DFT results

SrNbPO₂ [P4/mmm] by GGA-PBEsol → density of states within about 0.2 eV of the Fermi level 0.116 states/eV per atom
Ca₂Au₄GaGe₃ [P4̄m2], at p = 4 GPa by GGA-PBEsol (remark: doubtful: the average over energy may be far from the value at the Fermi level itself, and can even change the other way) → density of states within about 0.2 eV of the Fermi level 0.383 states/eV per atom
γ′-Pt₃Al, ε_biax = -0.8% in the (110) plane by LAK → density of states within about 0.2 eV of the Fermi level 0.670 states/eV per atom, mean Fermi velocity 3.921 10⁵ m/s, energy relative to the unstrained cell 2.195 meV/atom, mean in-plane stress, positive in tension -2.874 GPa
Heusler MnPd₂Sn by v2-sregTM → density of states within about 0.2 eV of the Fermi level 0.422 states/eV per atom, mean Fermi velocity 7.079 10⁵ m/s, spin polarisation near the Fermi level -14.23 %, largest spin moment on one atom 3.914 μB [lab value: ordered moment = 4.2 μB (for Mn)]
TaCoNi [Cmcm] by GGA-PBEsol → density of states within about 0.2 eV of the Fermi level 0.741 states/eV per atom, shear modulus (Hill average) 94.67 GPa, Young's modulus (Hill average) 252.5 GPa, Poisson's ratio (Hill average) 0.334, longitudinal speed of sound in a polycrystal 5.379 km/s, transverse speed of sound in a polycrystal 2.688 km/s
Ca2NdRuO6 [Fm-3m], on the lattice of Ba2NdRuO6 by SOGGA11 (remark: doubtful) → density of states within about 0.2 eV of the Fermi level 1.088 states/eV per atom, largest spin moment on one atom 2.326 μB
Rh₃PtCu₃ [R3m], constrained to the Co₃PtCu₃ lattice by GGA-PBEsol → density of states within about 0.2 eV of the Fermi level 1.195 states/eV per atom
rutile MoO₂ by SCAN (remark: doubtful: the cells may differ in a second way, such as a distortion that only some of them made, so their differences needn't come from the stated change) → density of states within about 0.2 eV of the Fermi level 0.194 states/eV per atom, spin polarisation near the Fermi level 100 %, largest spin moment on one atom 1.854 μB
Cr₈Al [I4/mmm], uniaxial strain ∥ [001]: +1% by BEEF-vdW → density of states within about 0.2 eV of the Fermi level 0.762 states/eV per atom
W₃Co₂Al₃ [P6̄2m], constrained to the Ti₃Co₂Al₃ lattice by r²SCAN → density of states within about 0.2 eV of the Fermi level 0.748 states/eV per atom, shear modulus (Hill average) 58.26 GPa, Young's modulus (Hill average) 159.0 GPa, elastic constant C11 272.4 GPa, elastic constant C12 141.2 GPa, elastic constant C13 177.0 GPa
Nb₃Ru₄Ag [I4/mmm] by HSE06 → density of states within about 0.2 eV of the Fermi level 0.171 states/eV per atom
MnP-type WP by HSE06 → density of states within about 0.2 eV of the Fermi level 0.287 states/eV per atom
Hf₄BC₃ [Pm3̄m], uniaxial strain ∥ [111]: +2.4% by GGA-PBEsol → density of states within about 0.2 eV of the Fermi level 0.265 states/eV per atom, energy relative to the unstrained cell 7.922 meV/atom, uniaxial stress, positive in tension 8.578 GPa
NbS2 [R-3m], -1.2% biaxial strain in the (0001) plane by GFN1-xTB (tight binding) → density of states within about 0.2 eV of the Fermi level 1.044 states/eV per atom, mean Fermi velocity 2.097 10⁵ m/s, energy relative to the unstrained cell 1.012 meV/atom, mean in-plane stress, positive in tension -1.181 GPa
TiTaRu₂Ga₄ [P4mm] by r2SCAN-L → density of states within about 0.2 eV of the Fermi level 0.694 states/eV per atom
1T-HfTe2 [P-3m1] by LDA → density of states within about 0.2 eV of the Fermi level 0.316 states/eV per atom, mean Fermi velocity 5.626 10⁵ m/s
Fe₆PtPdNi₂ [P4mm], ε_biax = -1.5% in the (001) plane by HISS (remark: doubtful: the run may have ended in a false, metastable or unconverged electronic or spin state) → density of states within about 0.2 eV of the Fermi level 0.339 states/eV per atom, spin polarisation near the Fermi level -41.86 %
SnCd₃Se₄ [I4/mmm], (001) biaxial strain, ε_∥ = -3%, ε_⊥ = 0 by SOGGA11 → density of states within about 0.2 eV of the Fermi level 0.166 states/eV per atom, energy relative to the unstrained cell 28.07 meV/atom, mean in-plane stress, positive in tension -6.311 GPa
MnPt2Co3 [C2/m], +1.5% uniaxial strain along [010], other dimensions held by r²SCAN → density of states within about 0.2 eV of the Fermi level 0.692 states/eV per atom, spin polarisation near the Fermi level -55.66 %, largest spin moment on one atom 3.848 μB, energy relative to the unstrained cell 2.258 meV/atom, uniaxial stress, positive in tension 3.556 GPa
double perovskite Sr₂CuWO₆, ε_biax = +0.75% in the (100) plane by r²SCAN → density of states within about 0.2 eV of the Fermi level 0.291 states/eV per atom, energy relative to the unstrained cell 0.893 meV/atom, mean in-plane stress, positive in tension 1.777 GPa
CuMg₃O₄ [R3̄m], constrained to the CdMg₃O₄ lattice by MS-PBEl → density of states within about 0.2 eV of the Fermi level 0.537 states/eV per atom, spin polarisation near the Fermi level -100 %, largest spin moment on one atom 0.647 μB
V₅RhIn₂ [P4̄m2], strained +3% in shear between [100] and [001] by r²SCAN → density of states within about 0.2 eV of the Fermi level 0.623 states/eV per atom, energy relative to the unstrained cell 1.702 meV/atom, shear stress 1.262 GPa
Ti₂NbWC₃ [Cm] by GGA-PBEsol → density of states within about 0.2 eV of the Fermi level 0.385 states/eV per atom
TiPdAu [I4mm], uniaxial strain ∥ [110]: -1% by r2SCAN+rVV10 → density of states within about 0.2 eV of the Fermi level 0.456 states/eV per atom, mean Fermi velocity 4.111 10⁵ m/s
La2HfRh4Ge3 [P-4m2], -1% biaxial strain in the (100) plane by r2SCAN-L → density of states within about 0.2 eV of the Fermi level 0.518 states/eV per atom
rhombohedral perovskite LaCuO₃ by GGA-PBEsol → density of states within about 0.2 eV of the Fermi level 0.277 states/eV per atom
CrMn2Pd [Fm-3m] by LDA (VWN) (remark: doubtful) → density of states within about 0.2 eV of the Fermi level 0.983 states/eV per atom, mean Fermi velocity 3.398 10⁵ m/s, spin polarisation near the Fermi level -16.31 %, largest spin moment on one atom 3.555 μB
Sc₃Au₂Zn₂In₂ [Cm] by r2SCAN+SOC → density of states within about 0.2 eV of the Fermi level 0.491 states/eV per atom
In₅Sn₂ [C2/m], +1.5% [100] uniaxial strain, lateral dimensions fixed by LDA (remark: doubtful) → density of states within about 0.2 eV of the Fermi level 0.456 states/eV per atom
Au₃PO₄ [I4̄2m] by AM05 → density of states within about 0.2 eV of the Fermi level 0.283 states/eV per atom
CePtPO [P4/nmm], at p = 16 GPa by GGA-PBEsol → density of states within about 0.2 eV of the Fermi level 0.825 states/eV per atom
Ag₂SnSbSe₄ [P2/m], ε_biax = -3.6% in the (001) plane by HSE06 → density of states within about 0.2 eV of the Fermi level 0.149 states/eV per atom